Calculated properties

Within HSE06 + transition-state theory with r²SCAN prefactors, an O vacancy in amorphous InGaZnO4 of low density (4.75 g/cm³) (168-atom sample no. 5) (remark: a learned potential made the glass; not checked against measurements; corrected for the glass's own relaxation) is found to have a log10 of the defect diffusion coefficient in cm²/s at 100 °C, with the Fermi level at the CBM and trapping at charge 0 of -26.0, a log10 of the defect diffusion coefficient in cm²/s at 200 °C, with the Fermi level at the CBM and trapping at charge 0 of -20.6, a log10 of the defect diffusion coefficient in cm²/s at 300 °C, with the Fermi level at the CBM and trapping at charge 0 of -17.1 and a log10 of the defect diffusion coefficient in cm²/s at 400 °C, with the Fermi level at the CBM and trapping at charge 0 of -14.6.
H at an interstitial site in amorphous In-Ga-Zn oxide (In:Ga:Zn = 1:4:1 at. ratio) (independent structural model 2 with 174 atoms) was studied in HSE06 (relaxed in HSE06) + transition-state theory with r²SCAN prefactors (remark: a learned potential made the glass; the activation energy is too high, to judge by measurements), where its log10 of the defect diffusion coefficient in cm²/s at 100 °C, with the Fermi level at the CBM and trapping at charge -1 equals -19.8, its log10 of the defect diffusion coefficient in cm²/s at 200 °C, with the Fermi level at the CBM and trapping at charge -1 equals -16.0, its log10 of the defect diffusion coefficient in cm²/s at 300 °C, with the Fermi level at the CBM and trapping at charge -1 equals -13.5 and its log10 of the defect diffusion coefficient in cm²/s at 400 °C, with the Fermi level at the CBM and trapping at charge -1 equals -11.8.
Within DD-PBE0 + transition-state theory with r²SCAN prefactors, H at an interstitial site in amorphous In-Ga-Zn oxide (In:Ga:Zn = 1:1:4 at. ratio) (independent structural model 3 with 156 atoms) (remark: a learned potential made the glass; the activation energy is too high, to judge by measurements) is found to have a log₁₀(D / cm² s⁻¹) in charge state +1 at 100 °C of -16.4, a log₁₀(D / cm² s⁻¹) in charge state +1 at 200 °C of -13.3, a log₁₀(D / cm² s⁻¹) in charge state +1 at 300 °C of -11.3 and a log₁₀(D / cm² s⁻¹) in charge state +1 at 400 °C of -9.9.
Within r²SCAN + transition-state theory, missing oxygen atom in amorphous In-Ga oxide with an In-to-Ga atomic ratio of 1:5 (independent structural model 5 with 180 atoms) (remark: a learned potential made the glass; not checked against measurements) is found to have a log₁₀(D / cm² s⁻¹) in charge state +2 at 100 °C of -20.0, a log₁₀(D / cm² s⁻¹) in charge state +2 at 200 °C of -16.1, a log₁₀(D / cm² s⁻¹) in charge state +2 at 300 °C of -13.5 and a log₁₀(D / cm² s⁻¹) in charge state +2 at 400 °C of -11.7.
O-site vacancy in the amorphous phase of Ga2O3 (independent structural model 1 with 180 atoms) was studied in DD-PBE0 + transition-state theory with r²SCAN prefactors (remark: a learned potential made the glass; not checked against measurements; the highest saddle's energy is only estimated), where its log₁₀(D / cm² s⁻¹) in charge state +2 at 100 °C equals -27.9, its log₁₀(D / cm² s⁻¹) in charge state +2 at 200 °C equals -22.2, its log₁₀(D / cm² s⁻¹) in charge state +2 at 300 °C equals -18.5 and its log₁₀(D / cm² s⁻¹) in charge state +2 at 400 °C equals -15.8.
Within DD-PBE0 + transition-state theory with r²SCAN prefactors, interstitial H in amorphous Ga-Zn oxide (Ga:Zn = 1:1) (162-atom sample no. 2) (remark: a learned potential made the glass; the activation energy is too high, to judge by measurements) is found to have a log10 of the defect diffusion coefficient in cm²/s at 100 °C, with the Fermi level at the CBM and trapping at charge -1 of -30.4, a log10 of the defect diffusion coefficient in cm²/s at 200 °C, with the Fermi level at the CBM and trapping at charge -1 of -24.3, a log10 of the defect diffusion coefficient in cm²/s at 300 °C, with the Fermi level at the CBM and trapping at charge -1 of -20.3 and a log10 of the defect diffusion coefficient in cm²/s at 400 °C, with the Fermi level at the CBM and trapping at charge -1 of -17.4.
Within HSE06 (relaxed in HSE06) + transition-state theory with r²SCAN prefactors, interstitial H in amorphous Ga-Zn oxide (Ga:Zn = 1:5) (150-atom sample no. 4) (remark: a learned potential made the glass; the activation energy is too high, to judge by measurements) is found to have a log₁₀(D / cm² s⁻¹) in charge state +1 at 100 °C of -15.5, a log₁₀(D / cm² s⁻¹) in charge state +1 at 200 °C of -12.6, a log₁₀(D / cm² s⁻¹) in charge state +1 at 300 °C of -10.7 and a log₁₀(D / cm² s⁻¹) in charge state +1 at 400 °C of -9.3.
Within HISS + transition-state theory with r²SCAN prefactors, missing oxygen atom in amorphous In-Ga oxide with an In-to-Ga atomic ratio of 1:2 (independent structural model 3 with 180 atoms) (remark: a learned potential made the glass; not checked against measurements; the highest saddle's energy is only estimated) is found to have a log₁₀(D / cm² s⁻¹) in charge state +2 at 100 °C of -15.4, a log₁₀(D / cm² s⁻¹) in charge state +2 at 200 °C of -12.4, a log₁₀(D / cm² s⁻¹) in charge state +2 at 300 °C of -10.4 and a log₁₀(D / cm² s⁻¹) in charge state +2 at 400 °C of -9.0.
an O vacancy in amorphous In-Ga-Zn oxide (In:Ga:Zn = 1:2:1) (171-atom sample no. 6) was studied in r²SCAN + transition-state theory (remark: a learned potential made the glass; not checked against measurements), where its log10 of the defect diffusion coefficient in cm²/s at 100 °C, with the Fermi level at the CBM and trapping at charge 0 equals -19.7, its log10 of the defect diffusion coefficient in cm²/s at 200 °C, with the Fermi level at the CBM and trapping at charge 0 equals -15.9, its log10 of the defect diffusion coefficient in cm²/s at 300 °C, with the Fermi level at the CBM and trapping at charge 0 equals -13.5 and its log10 of the defect diffusion coefficient in cm²/s at 400 °C, with the Fermi level at the CBM and trapping at charge 0 equals -11.8.
interstitial H in amorphous In-Ga-Zn oxide (In:Ga:Zn = 1:1:2) (162-atom sample no. 6) was studied in HISS + transition-state theory with r²SCAN prefactors (remark: a learned potential made the glass; the activation energy is too high, to judge by measurements), where its log₁₀(D / cm² s⁻¹) in charge state +1 at 100 °C equals -18.5, its log₁₀(D / cm² s⁻¹) in charge state +1 at 200 °C equals -14.8, its log₁₀(D / cm² s⁻¹) in charge state +1 at 300 °C equals -12.5 and its log₁₀(D / cm² s⁻¹) in charge state +1 at 400 °C equals -10.8.
Within r²SCAN + transition-state theory, oxygen vacancy (V_O) in amorphous indium gallium zinc oxide with In:Ga:Zn = 1:3:6 (independent structural model 8 with 154 atoms) (remark: a learned potential made the glass; not checked against measurements) is found to have a log10 of the defect diffusion coefficient in cm²/s at 100 °C, with the Fermi level at the CBM and trapping at charge 0 of -16.4, a log10 of the defect diffusion coefficient in cm²/s at 200 °C, with the Fermi level at the CBM and trapping at charge 0 of -13.4, a log10 of the defect diffusion coefficient in cm²/s at 300 °C, with the Fermi level at the CBM and trapping at charge 0 of -11.4 and a log10 of the defect diffusion coefficient in cm²/s at 400 °C, with the Fermi level at the CBM and trapping at charge 0 of -9.9.